First-principles data

Calculations on palladium at the platinum position in monoclinic Ba2PtZn2 in C2/m, #12 (site fraction 1/6) with r²SCAN yield a density of states N(E) averaged over approximately EF ± 0.4 eV of 0.625 states/eV per atom.
With GGA-PBEsol, we obtain for neutral interstitial lithium in tetragonal LiVO2 in I41/amd, #141 (cell size N_atoms = 32) a density of states N(E) averaged over approximately EF ± 0.4 eV of 0.462 states/eV per atom, a total spin magnetic moment of the cell of 0.000 μB and a maximum spin magnetic moment on a single atom of 1.324 μB.